Computed values

With r²SCAN, we obtain for Al on Zn's site next to Sn on Zn's site in wurtzite ZnO (space group P63mc) (charge +1, Cs symmetry, local vibrational mode: the 7th highest of 7, in a phonon gap) (remark: the structure may be metastable in r2SCAN) a share of the mode's kinetic energy (on the defect's Al) of 0.26, a share of the mode's kinetic energy (on an O 1.79 Å from the defect's Al) of 0.18, a share of the mode's kinetic energy (on an O 1.76 Å from the defect's Al) of 0.09, a share of the mode's kinetic energy (on a nearby Zn) of 0.06, a share of the mode's kinetic energy (on an O 1.78 Å from the defect's Al, the higher in share of 2 such) of 0.05 and a share of the mode's kinetic energy (on an O 1.78 Å from the defect's Al, the lower in share of 2 such) of 0.04.
With r²SCAN, we obtain for Li on Ga's site next to P on N's site in wurtzite GaN (space group P63mc) (charge -2, C3v symmetry, local vibrational mode: the 6th highest of 7, 2-fold degenerate, in a phonon gap) a share of the mode's kinetic energy (on the defect's Li) of 0.24, a share of the mode's kinetic energy (on an N 1.99 Å from the defect's Li, the highest in share of 3 such) of 0.12, a share of the mode's kinetic energy (on an N 1.99 Å from the defect's Li, the 2nd highest in share of 3 such) of 0.12, a share of the mode's kinetic energy (on an N 1.99 Å from the defect's Li, the 3rd highest in share of 3 such) of 0.12, a share of the mode's kinetic energy (on a nearby Ga, the highest in share of 5 such) of 0.04 and a share of the mode's kinetic energy (on a nearby Ga, the 2nd highest in share of 5 such) of 0.04.
With r²SCAN, we obtain for the Be-O pair (Be_In–O_P) in InP (charge +2, Cs symmetry, local vibrational mode: the 2nd highest of 8 found about its light atoms) a share of the mode's kinetic energy (on the defect's Be) of 0.41, a share of the mode's kinetic energy (on a P 1.60 Å from the defect's O) of 0.31, a share of the mode's kinetic energy (on the defect's O) of 0.28 and an angle of the motion from a ⟨100⟩ direction (for the defect's Be) of 21 degrees.
With r²SCAN, we obtain for the N-Ti pair (N_O–Ti_Hf) in HfO₄Zr (space group Pc, monoclinic) (polar orthorhombic phase, Hf and Zr in alternate (001) planes, charge +3, at a 3-fold site of O, C1 symmetry, local vibrational mode: the only one) a share of the mode's kinetic energy (on the defect's N) of 0.60, a share of the mode's kinetic energy (on an O 1.44 Å from the defect's N) of 0.22 and a share of the mode's kinetic energy (on an O 1.45 Å from the defect's N) of 0.16.
Calculations on Sc on Hf's site next to Si on Hf's site in HfO2 (space group Pca21) (charge -2, C1 symmetry, local vibrational mode: the only one, mainly a stretch of O-Si) with r²SCAN (remark: may lie within the host's longitudinal optical band) yield a share of the mode's kinetic energy (on an O 1.68 Å from the defect's Si) of 0.62 and a share of the mode's kinetic energy (on the defect's Si) of 0.19.
Calculations on the N-Si pair (N_O–Si_Y) in bixbyite O₃Y₂ (charge 0, C1 symmetry, local vibrational mode: the highest of 4, mainly a stretch of Si-N) with r²SCAN yield a share of the mode's kinetic energy (on the defect's N) of 0.63, a share of the mode's kinetic energy (on the defect's Si) of 0.31 and an angle of the motion from a ⟨111⟩ direction (for the defect's N) of 5 degrees.
Calculations on Be on Ga's site next to S on O's site in beta-Ga2O3 (space group C2/m) (charge +1, at a 4-fold site of Ga and a 3-fold site of O, C1 symmetry, local vibrational mode: the only one) with r²SCAN (remark: may lie within the host's longitudinal optical band) yield a share of the mode's kinetic energy (on the defect's Be) of 0.61, a share of the mode's kinetic energy (on an O 1.60 Å from the defect's Be) of 0.17 and a share of the mode's kinetic energy (on an O 1.61 Å from the defect's Be) of 0.08.
With r²SCAN, we obtain for C on O's site next to Sr on Zr's site in monoclinic ZrO2 (space group P21/c) (charge +2, at a 3-fold site of O, C1 symmetry, local vibrational mode: the highest of 3) (remark: the structure may be metastable in r2SCAN) a share of the mode's kinetic energy (on the defect's C) of 0.63, a share of the mode's kinetic energy (on an O 1.30 Å from the defect's C) of 0.27 and a share of the mode's kinetic energy (on an O 1.32 Å from the defect's C) of 0.10.
With r²SCAN, we obtain for the B-Be pair (B_Si–Be_Si) in 4H-CSi (4H polytype, charge -1, C1 symmetry, local vibrational mode: the highest of 3, mainly a stretch of C-B) (remark: may lie within the host's longitudinal optical band) a share of the mode's kinetic energy (on the defect's B) of 0.43, a share of the mode's kinetic energy (on a C 1.60 Å from the defect's B) of 0.38, a share of the mode's kinetic energy (on a C 1.72 Å from the defect's B) of 0.04, a share of the mode's kinetic energy (on a C 1.71 Å from the defect's B) of 0.03 and an angle of the motion from the c axis (for the defect's B) of 62 degrees.
With r²SCAN, we obtain for Al on Mg's site next to B on Mg's site in MgO (space group Fm-3m) (charge +1, Cs symmetry, local vibrational mode: the 3rd highest of 3) a share of the mode's kinetic energy (on the defect's B) of 0.56, a share of the mode's kinetic energy (on an O 1.55 Å from the defect's B, the higher in share of 2 such) of 0.11, a share of the mode's kinetic energy (on an O 1.54 Å from the defect's B) of 0.04, a share of the mode's kinetic energy (on an O 1.55 Å from the defect's B, the lower in share of 2 such) of 0.04, a share of the mode's kinetic energy (on a Mg 2.54 Å from the defect's B) of 0.02 and an angle of the motion from a ⟨100⟩ direction (for the defect's B) of 20 degrees.
Calculations on Y on Ca's site next to interstitial H in CaF2 (space group Fm-3m) (charge 0, C4v symmetry, local vibrational mode: the 2nd highest of 3, 2-fold degenerate) with r²SCAN yield a share of the mode's kinetic energy (on the defect's H) of 0.95.
With r²SCAN, we obtain for the Ge-Si pair (Ge_La–Si_La) in hexagonal La₂O₃ (space group P-3m1, trigonal) (charge 0, C1 but nearly Cs symmetry, local vibrational mode: the 4th highest of 4 found about its light atoms) a share of the mode's kinetic energy (on an O 1.67 Å from the defect's Si, the higher in share of 2 such) of 0.38, a share of the mode's kinetic energy (on an O 1.67 Å from the defect's Si, the lower in share of 2 such) of 0.33, a share of the mode's kinetic energy (on the defect's Si) of 0.18 and a share of the mode's kinetic energy (on an O 1.64 Å from the defect's Si) of 0.10.